Simulation summary

Q: What does MACE-MPA-0+D3(BJ) (machine-learned potential) give for neutral V_Zn in rhombohedral CdZn3Se3Te (R3m) (32-atom cell, chemical potentials of the pure elements)?
A: The formation enthalpy is 1.77 eV.

Task: estimate the rVV10 result for neutral Se_Te (next to 3 W) in orthorhombic WMoSe2Te2 (Pmm2) (24-atom cell, chemical potentials of the pure elements).
Answer: formation enthalpy -0.68 eV

Q: What does PET-OMat-S (machine-learned potential) give for a neutral Zn vacancy (site 5 of 5) in CdZn7Se2Te6 (Pmm2) (32-atom cell, from the pure elements)?
A: The formation enthalpy is 2.21 eV.

Task: estimate the r2SCAN+SOC result for neutral Ir_Ta in tetragonal LaTa2Ir2 (I4/mmm) (25-atom cell, chemical potentials of the pure elements) (remark: doubtful: it includes the strain energy of another functional's geometry).
Answer: formation enthalpy 0.77 eV

Q: What does LDA give for a neutral Li interstitial in RbNaPtAs2 (C2/c) (30-atom cell, from the pure elements) (remark: doubtful: it includes the strain energy of another functional's geometry)?
A: The formation enthalpy is 0.31 eV.

Q: What does r2SCAN+rVV10+SOC give for a neutral Ba interstitial in Ba4ZnAl (P4/mmm) (24-atom cell, from the pure elements) (remark: doubtful: a label or description may not fit the structure that was computed)?
A: The formation enthalpy is 1.12 eV.

Task: estimate the r2SCAN result for neutral H_i in trigonal Pu2O2S (P-3m1) (30-atom cell, chemical potentials of the pure elements) (remark: doubtful: it includes the strain energy of another functional's geometry).
Answer: formation enthalpy -0.39 eV

Q: What does LDA give for neutral As_Sb (site 1 of 4) in orthorhombic Ga8AsSb7 (Amm2) (32-atom cell, chemical potentials of the pure elements) (remark: doubtful: it includes the strain energy of another functional's geometry)?
A: The formation enthalpy is -0.04 eV.

Q: What does r2SCAN+rVV10 give for a neutral Fe vacancy in BaMnFeAs2 (I-4m2) (25-atom cell, from the pure elements) (remark: doubtful: it includes the strain energy of another functional's geometry)?
A: The formation enthalpy is -0.02 eV.

Q: What does r2SCAN+D3(BJ)-ATM+SOC give for a neutral Te vacancy (site 1 of 4) in CdZn3Te4 (R3m) (32-atom cell, from the pure elements) (remark: doubtful: it includes the strain energy of another functional's geometry)?
A: The formation enthalpy is 3.27 eV.

Task: estimate the AM05 result for a neutral Y-on-Pt antisite in YRhPt (Imma) (36-atom cell, from the pure elements) (remark: doubtful: it includes the strain energy of another functional's geometry).
Answer: formation enthalpy 1.60 eV

Q: What does LDA give for neutral V_Y (6-fold site) in orthorhombic MgY2S4 (Cmc21) (28-atom cell, chemical potentials of the pure elements) (remark: doubtful: it includes the strain energy of another functional's geometry)?
A: The formation enthalpy is 9.20 eV.

Q: What does r2SCAN give for neutral V_Sr in tetragonal Sr2Pd4CuSi3 (P-4m2) (30-atom cell, chemical potentials of the pure elements)?
A: The formation enthalpy is 3.46 eV.

Task: estimate the PET-OMat-S+D3(BJ) (machine-learned potential) result for a neutral Br vacancy (site 3 of 3) in NbSeBr3 (P2/c) (40-atom cell, from the pure elements).
Answer: formation enthalpy 2.19 eV

Task: estimate the LDA result for neutral V_Se (site 3 of 4) in trigonal In2GaSe2S (P3m1) (36-atom cell, chemical potentials of the pure elements) (remark: doubtful: it includes the strain energy of another functional's geometry).
Answer: formation enthalpy 3.19 eV

Task: estimate the PET-MAD-S 1.6 (machine-learned potential) result for a neutral Au vacancy in La3Rh7Au2 (C2/m) (36-atom cell, from the pure elements).
Answer: formation enthalpy 1.50 eV

Task: estimate the r2SCAN result for neutral V_Au in tetragonal Y2AuZn (P4/mmm) (32-atom cell, chemical potentials of the pure elements).
Answer: formation enthalpy 2.27 eV

Task: estimate the TM result for a neutral F vacancy (site 1 of 2) in Cs5F4Cl (C2/m) (30-atom cell, from the pure elements) (remark: doubtful: it includes the strain energy of another functional's geometry).
Answer: formation enthalpy 5.97 eV

Task: estimate the SevenNet-l3i5 (machine-learned potential) result for neutral V_N (next to 2 B) in orthorhombic Al2B4N3P3 (C222) (48-atom cell, chemical potentials of the pure elements).
Answer: formation enthalpy 2.72 eV

Task: estimate the HSE06 result for a neutral F interstitial in BaCaTa2O6 (P4/mmm) (30-atom cell, from the pure elements) (remark: doubtful: it includes the strain energy of another functional's geometry).
Answer: formation enthalpy -2.12 eV

Q: What does r2SCAN give for neutral S_i in monoclinic LaAuS2 (Pc) (32-atom cell, chemical potentials of the pure elements)?
A: The formation enthalpy is 0.08 eV.

Q: What does r2SCAN give for neutral V_As in orthorhombic GaAl2As2Sb (Imm2) (30-atom cell, chemical potentials of the pure elements)?
A: The formation enthalpy is 4.27 eV.

Q: What does PET-OMat-S (machine-learned potential) give for neutral V_In (next to 4 Ag, 4 In and 4 Sn) in tetragonal AgIn2Sn2 (I4mm) (25-atom cell, chemical potentials of the pure elements)?
A: The formation enthalpy is 0.26 eV.

Q: What does HSE06+D3(BJ) give for a neutral Ta vacancy (site 2 of 2) in ZrTa2Pt2Se10 (P3m1) (45-atom cell, from the pure elements) (remark: doubtful: it includes the strain energy of another functional's geometry)?
A: The formation enthalpy is 3.62 eV.

Task: estimate the PET-OMat-S (machine-learned potential) result for a neutral Se-on-Hf antisite in HfZrS2Se2 (P21/m) (24-atom cell, from the pure elements) (remark: doubtful: it includes the strain energy of another functional's geometry).
Answer: formation enthalpy 5.41 eV

Task: estimate the PET-MAD-S 1.6 (machine-learned potential) result for neutral V_Si in orthorhombic HfTa3Si2 (Fmm2) (36-atom cell, chemical potentials of the pure elements).
Answer: formation enthalpy 3.27 eV

Task: estimate the PBEsol result for neutral V_O (site 5 of 6) in orthorhombic Al4GeSiO10 (Amm2) (48-atom cell, chemical potentials of the pure elements).
Answer: formation enthalpy 4.95 eV

Task: estimate the r2SCAN+D3(BJ) result for neutral V_Te (site 2 of 2) in monoclinic CdHgTe2 (P21/c) (32-atom cell, chemical potentials of the pure elements).
Answer: formation enthalpy 1.57 eV

Q: What does PBEsol give for neutral Yb_In in tetragonal Yb2Pd2In (P4/mbm) (40-atom cell, chemical potentials of the pure elements)?
A: The formation enthalpy is 0.32 eV.

Task: estimate the SevenNet-l3i5+D3(BJ) (machine-learned potential) result for neutral V_Ga (site 1 of 2) in rhombohedral In3GaP4 (R3m) (48-atom cell, chemical potentials of the pure elements).
Answer: formation enthalpy 3.33 eV

Q: What does BEEF-vdW give for neutral P_Sb (site 1 of 3) in monoclinic Ga8PAs4Sb3 (Cm) (32-atom cell, chemical potentials of the pure elements) (remark: doubtful: it includes the strain energy of another functional's geometry)?
A: The formation enthalpy is -0.75 eV.

Task: estimate the AM05 result for a neutral C interstitial in NiGe2 (Fm-3m) (24-atom cell, Ni-rich) (remark: doubtful: it includes the strain energy of another functional's geometry).
Answer: formation enthalpy 4.11 eV